Calculated properties

## SrMnGe2O6 (space group C2/c)
r2SCAN+U results
volume: 13 Å³ per atom